{"compound": "gaseous Mo(PhEt)2⁺", "system": "doublet, cation of: bis(ethylbenzene)molybdenum", "method": "ωB97X-D3(BJ)", "minimum Mo–C distance between central atom and ligand [Å]": 2.263, "maximum centre-to-ligand Mo–C distance [Å]": 2.277, "PhEt-Mo-PhEt angle [degrees]": 179}
{"compound": "CoSi", "space_group": "P213", "system": "P on Si's site", "method": "r2SCAN meta-GGA", "remark": "not checked against measurements", "relative formation energy of P (most stable site = 0) under extreme Co-rich conditions, at which a native defect forms at no energy cost [eV]": 0.00, "relative formation energy of P (most stable site = 0) under extreme Si-rich conditions, at which a native defect forms at no energy cost [eV]": 0.00, "ΔEf relative to the most stable P site (midpoint chemical potentials) [eV]": 0.00}
{"compound": "vanadium disilicide (VSi2)", "space_group": "P6_222", "system": "V_Si–H complex, hydrogen with 2 V and 1 Si in its coordination shell", "method": "r2SCAN meta-GGA", "remark": "rough, from a coarse k-mesh", "Ω_rel [Å3]": -1.9}
{"compound": "Mo native oxide, modeled as a-MoO3 with 4.1 OH/nm²", "system": "reaction O-H* + Hf(NEtMe)4 → O-Hf(NEtMe)3* + HNEtMe (Hf(NEtMe)4 = tetrakis(ethylmethylamido)hafnium), 1.46 nm² surface unit cell, gas-phase pressure of 10 Pa", "method": "transition-state theory on optB88-vdW//r²SCAN+rVV10", "remark": "r2SCAN+rVV10 missed its lab check on sticking probabilities; an electron probably moves on adsorption; an upper limit; no saddle was found; one patch of a glass that a learned potential made", "log10 of the net rate per site in s⁻¹ at 150 °C, for this reaction in the absence of competing ones": 4.1, "log10 of the net rate per site in s⁻¹ at 250 °C, for this reaction in the absence of competing ones": 4.1, "log10 of the net rate per site in s⁻¹ at 350 °C, for this reaction in the absence of competing ones": 4.0, "log10 of the net rate per site in s⁻¹ at 450 °C, for this reaction in the absence of competing ones": 4.0}
{"compound": "unmodified copper (111)", "system": "ordered monolayer of the phosphonic acid C18H39O3P (R-PO(OH)2 → RPO3H* + ½ H2, R = octadecyl), 3.64 molecules/nm², 1 per cell", "method": "r²SCAN+rVV10 on rev-vdW-DF2 geometries", "remark": "this kind of calculation missed its lab check; such changes were mostly too negative", "work function shift ΔΦ on coating [eV]": -0.99}
{"compound": "bare W(110)", "system": "surface W atom (bonded to H and 10 W, and to C and Hf of the adsorbate; 0.1 Å above the adsorbate-free surface's top heavy atom) beside reacted HfCp2Cl2 (split into C10H9ClHf (on W), H (on W) and Cl (on W)), coverage 0.88 per nm²", "method": "r²SCAN on r²SCAN+rVV10 geometries", "remark": "other products may be lower", "Bader charge on W in the ground state [e]": 0.25, "net Bader charge of the core-ionized tungsten atom, core-hole charge included [e]": -0.34}
{"compound": "the gas-phase dissociative ionization e⁻ + AlCl(OSiMe3) → AlCl + OSiMe3⁺ (rearranged) + 2 e⁻", "method": "PBE0-D3(BJ)//ωB97X-D3(BJ)", "remark": "not checked against measurements", "thermodynamic threshold (T = 0 K) [eV]": 9.69}
{"compound": "t-HfO2 (112) slab in vacuum (P42/nmc, 8 cation layers)", "system": "reference cell for hkl: 3.6 × 3.6 × 5.2 Å, adsorbate loading per face: 1 H2O per 36 Å²", "method": "r²SCAN+rVV10", "remark": "not checked against measurements; it may have no barrier to the lower form; sensitive to the arrangement of H; only metastable", "absolute value of the vacuum-level discontinuity across the film [eV]": 0.19, "IE shift vs. bare film (from bulk Ev, avg. of both faces) [eV]": 1.67}